Computed values

CuIn3P2Te2 in P-4m2, (001) surface
functional: r2SCAN+rVV10
surface formation energy: 0.42 J m-2

PbS2 in R-3m
functional: r2SCAN+rVV10
K_0: 34 GPa